* trigonal V₃Si₅C₈ [P3m1]: DFT (r2SCAN) electronic density of states near the Fermi level (within about 0.4 eV) 0.317 states/eV per atom, spin polarization P close to the Fermi level 63.54 %, largest single-site spin moment (m_max) 0.999 μB
* monoclinic C₁₄H₈O₂ [P2₁/c], at 1 GPa: HSE06+D3 computed band gap 3.13 eV